YZn₂Ga, (101̄0)-oriented slab, ≈7-Å-thick layer, indices in the ordered crystal's lattice basis; PBEsol+U+SOC; work function: 3.14 eV
TiPtS4 [P-3m1]; r2SCAN+rVV10; density of states within about 0.4 eV of the Fermi level: 0.188 states/eV per atom
MgZn3Se2Te2 [Pmm2]; HSE06; lattice constant a: 4.226 Å; lattice constant b: 4.245 Å; lattice constant c: 11.98 Å; density: 4.897 g/cm³; mean distance to the nearest neighbour: 2.564 Å; mean distance from Se to its 4 nearest neighbours: 2.526 Å
TiSn₂Pt₂Se₁₀ [P3m1], neutral tin monovacancy (site 1 of 2), 45-atom simulation cell, with respect to the elemental phases; rVV10; formation energy: 2.20 eV
TiRh₅Zn₂(1 0 0) surface [I4/mmm], film thickness 3.9 Å; HSE06 (remark: doubtful: it includes the strain energy of another functional's geometry); surface energy: 2.24 J/m2
VAu₈(0 0 1) surface [I4/mmm], film thickness 4.0 Å; HSE12s (remark: not the ground state); work function: 4.93 eV
CoNi, (001)-oriented slab, ~8 Å slab cut parallel to the {10-11} planes of the hexagonal parent structure; vdW-DF; work function: 4.72 eV
La₂Pd₃IrSn₄ [C222], nickel on the palladium site (4-fold site), sublattice concentration 1/9; HSE06; substitution energy: 0.86 eV
MgPdGa(101̄0) surface [P6̄2m], film thickness 14.9 Å; r2SCAN+SOC; work function: 4.25 eV
LiTiP₂O₇ [P2₁], germanium on the phosphorus site (site 2 of 2), sublattice concentration 1/8; B3LYP; calculated widest gap near the Fermi level: 2.671 eV; calculated gap between filled and empty levels: 0.636 eV; net spin moment of the cell: 3 μB; largest spin moment on one atom: 0.764 μB
VOF3 [P21/c], sheet, 2 layers; HSE06+D3(BJ); calculated band gap: 5.47 eV
Ti₃Ge [Pm3̄n], neutral antisite titanium on the germanium sublattice, 32-atom cell, Ge-rich growth conditions; r2SCAN; formation energy: 2.50 eV
HfTi₃Cu₂(1 1 0) surface [P4mm], film thickness 4.2 Å; vdW-DF3-opt1; density of states within about 0.2 eV of the Fermi level: 1.722 states/eV per atom
vacancy-ordered double perovskite Cs₂TeBr₆(1 1 1) surface, film thickness 12.6 Å; SevenNet-0 (machine-learned potential); surface energy: 0.03 J/m2
CaPb₂SnS₄ [P2/m]; MACE-MPA-0 (machine-learned potential); elastic Debye temperature: 241.2 K
Cs₂LaBiSe₄ [P2/m]; BEEF-vdW; calculated widest gap near the Fermi level: 1.790 eV; calculated gap between filled and empty levels: 1.790 eV
Ba2AuO4 [I4/mmm]; HSE12s; density of states within about 0.2 eV of the Fermi level: 0.051 states/eV per atom
Si7CGe6 [R3]; r2SCAN; lattice constant a: 10.01 Å; lattice constant c: 9.294 Å
Hf₄C₂AsTe [P6̄m2], phosphorus on the carbon site, sublattice concentration 1/8; r2SCAN; lattice constant a: 3.516 Å; lattice constant c: 12.74 Å; mean distance from the doped site to its 6 nearest neighbours: 2.505 Å; change in volume per atom: 2.413 %
TiRh₃ [Pm3̄m]; rVV10; density of states within about 0.4 eV of the Fermi level: 0.898 states/eV per atom
CuHgF₅ [C2/m]; PBEsol; density of states within about 0.4 eV of the Fermi level: 0.223 states/eV per atom; largest spin moment on one atom: 0.807 μB
Hf6CoSe2 [P31m], Br substituting for Se, 1 in 6; SevenNet-0 (machine-learned potential); substitution energy: 1.95 eV
WAlO₄ [Cmmm], lanthanum on the tungsten site, sublattice concentration 1/4; vdW-DF-C09 (remark: doubtful: the average over energy may be far from the value at the Fermi level itself, and can even change the other way); density of states within about 0.4 eV of the Fermi level: 0.122 states/eV per atom
SrRu₂GeAs [I4mm]; r2SCAN+rVV10; formation energy: -0.67 eV/atom